Computed values

crystal, case, method, remark, result
"hydrogenated silicon nitride glass (SiN:H, H atomic fraction 20%) represented by Si₄₄N₆₂H₂₆", "one NO molecule, bottleneck site of one supercell, within a ring formed by 9 Si and 9 N atoms, centred 1.69 Å from the closest atom of the undistorted network, shortest contact O···H = 1.93 Å", rev-vdW-DF2 on r2SCAN+rVV10 geometries, "not checked against measurements; the glass is a bond-switching model; the search can miss sites where the gas takes an electron or reacts; for the intact gas, which may also react with the glass; a lower site may be missing", "barrier to diffusion (highest point of the easiest path through the glass, relative to the lowest site) 1.06 eV"
amorphous BN with sp² bonding, one Ne atom, r2SCAN+rVV10, not checked against measurements; the glass is a bond-switching model; in some cells counted from a lower form of the glass, "barrier to diffusion (highest point of the easiest path through the glass, relative to the lowest site, median over 5 cells) 1.75 eV; barrier to diffusion with zero-point energy (highest point of the easiest path through the glass, relative to the lowest site, median over 5 cells) 1.77 eV"
organosilicate glass (SiCOH) with one methyl group to three Si (modelled as Si30C10O55H30), "one N2 molecule, at one cell's bottleneck, centred 1.34 Å from the nearest atom of the undisturbed glass, closest contact N to H 2.47 Å", r2SCAN on r2SCAN+rVV10 geometries, not checked against measurements; the glass is a bond-switching model; a structure isn't fully relaxed, "barrier to diffusion (highest point of the easiest path through the glass, relative to the lowest site) 0.77 eV"
Ga₂O₃ (amorphous), one H2 molecule, r2SCAN+rVV10, "not checked against measurements; a learned potential made the glass; for the intact gas, which may also react with the glass; in some cells a lower site may be missing", "barrier to diffusion (highest point of the easiest path through the glass, relative to the lowest site, median over 5 cells) 1.80 eV; barrier to diffusion with zero-point energy (highest point of the easiest path through the glass, relative to the lowest site, median over 5 cells) 1.87 eV"
Al₂O₃ (amorphous), one Ar atom, r2SCAN on r2SCAN+rVV10 geometries, "not checked against measurements; a learned potential made the glass; in some cells the gas only turns or shifts at the saddle, or a lower path may be missing, or counted from a lower form of the glass", "barrier to diffusion (highest point of the easiest path through the glass, relative to the lowest site, median over 5 cells) 3.81 eV"
amorphous AlN, one Ar atom, rev-vdW-DF2 on r2SCAN+rVV10 geometries, "not checked against measurements; a learned potential made the glass; in some cells a lower path may be missing, or one of the path's saddles is unconfirmed, so the barrier may be too low, or counted from a lower form of the glass", "barrier to diffusion (highest point of the easiest path through the glass, relative to the lowest site, median over 5 cells) 4.84 eV"
regular-density glassy SiO₂ (structure created by bond switching), "one triplet O2 molecule, passing through one cell's bottleneck ring (7 Si, 7 O), centered 2.46 Å from the nearest glass atom before insertion, nearest contact O···O = 2.52 Å", PBE0-D3(BJ) on r2SCAN+rVV10 geometries, the same calculation in r2SCAN+rVV10 missed its lab check on average over such films; the glass is a bond-switching model; the search can miss sites where the gas takes an electron or reacts; a structure isn't fully relaxed, "barrier to diffusion (highest point of the easiest path through the glass, relative to the lowest site) 0.82 eV"
Si₄O₅N₂ (amorphous), one NO molecule, PBE0-D3(BJ) on r2SCAN+rVV10 geometries, not checked against measurements; a learned potential made the glass; the search can miss sites where the gas takes an electron or reacts; in some cells a structure isn't fully relaxed, "barrier to diffusion (highest point of the easiest path through the glass, relative to the lowest site, median over 5 cells) 1.74 eV"
"SiBCN glass (H atomic fraction 8%, model stoichiometry Si₂₈B₂₄N₅₄C₈H₁₀)", "one NH3 molecule, at one cell's bottleneck, in a ring of 6 Si, 3 B, 2 C and 7 N atoms, centred 1.44 Å from the nearest atom of the undisturbed glass, closest contact N to H 1.99 Å", PBE0-D3(BJ) on r2SCAN+rVV10 geometries, "not checked against measurements; the glass is a bond-switching model; for the intact gas, which may also react with the glass; counted from a lower form of the glass", "barrier to diffusion (highest point of the easiest path through the glass, relative to the lowest site) 3.09 eV"
amorphous SiCN:H dielectric whose H atomic fraction is 21% (represented by Si₄₆N₃₂C₂₆H₂₈), "one CH4 molecule, bottleneck of a single cell, ring of 11 Si + 5 C + 6 N, center 1.82 Å from nearest unperturbed host atom, min. contact H–H 1.73 Å", r2SCAN on r2SCAN+rVV10 geometries, "not checked against measurements; the glass is a bond-switching model; for the intact gas, which may also react with the glass; counted from a lower form of the glass", "barrier to diffusion (highest point of the easiest path through the glass, relative to the lowest site) 1.30 eV"
TiSi₂O₆ (amorphous), one H2 molecule, r2SCAN+rVV10, not checked against measurements; a learned potential made the glass; in some cells counted from a lower form of the glass, "barrier to diffusion (highest point of the easiest path through the glass, relative to the lowest site, median over 5 cells) 0.48 eV; barrier to diffusion with zero-point energy (highest point of the easiest path through the glass, relative to the lowest site, median over 5 cells) 0.54 eV"
OSG (SiCOH) with two methyl groups per three Si atoms (modeled as Si₂₇C₁₈O₄₅H₅₄), one NO molecule, rev-vdW-DF2 on r2SCAN+rVV10 geometries, "not checked against measurements; the glass is a bond-switching model; the search can miss sites where the gas takes an electron or reacts; in some cells one of the path's saddles is unconfirmed, so the barrier may be too low, or the top is approximate, as no saddle converged, or what the saddle joins is unconfirmed, or a structure isn't fully relaxed", "barrier to diffusion (highest point of the easiest path through the glass, relative to the lowest site, median over 5 cells) 0.43 eV"
C₉₆H₅₄ model of a-C:H at 36 at% H, "one triplet O2 molecule, one cell's permeation bottleneck, inside a ring of 26 C, center 1.43 Å from the nearest original glass atom position, tightest contact 1.70 Å from O to H", r2SCAN on r2SCAN+rVV10 geometries, not checked against measurements; the glass is a bond-switching model; the search can miss sites where the gas takes an electron or reacts; another electronic state may be lower, "barrier to diffusion (highest point of the easiest path through the glass, relative to the lowest site) 2.00 eV"
BPSG with an atomic ratio B:P:Si = 3:2:14 (modeled as Si₂₈B₆P₄O₇₅), one NH3 molecule, rev-vdW-DF2 on r2SCAN+rVV10 geometries, "not checked against measurements; the glass is a bond-switching model; in some cells a lower path may be missing, or a structure isn't fully relaxed, or the barrier is only a lower bound for its path", "barrier to diffusion (highest point of the easiest path through the glass, relative to the lowest site, median over 5 cells) 1.57 eV"
Al₂SiO₅ (amorphous), one Ar atom, rev-vdW-DF2 on r2SCAN+rVV10 geometries, not checked against measurements; a learned potential made the glass; in some cells counted from a lower form of the glass, "barrier to diffusion (highest point of the easiest path through the glass, relative to the lowest site, median over 5 cells) 3.26 eV"
HfAl₂O₅ (amorphous), one H2O molecule, r2SCAN+rVV10, "not checked against measurements; a learned potential made the glass; for the intact gas, which may also react with the glass; may be too low, as a cell with no path isn't counted; in some cells counted from a lower form of the glass, or the gas reacts beyond the saddle", "barrier to diffusion (highest point of the easiest path through the glass, relative to the lowest site, median over 2 cells) 2.56 eV; barrier to diffusion with zero-point energy (highest point of the easiest path through the glass, relative to the lowest site, median over 2 cells) 2.58 eV"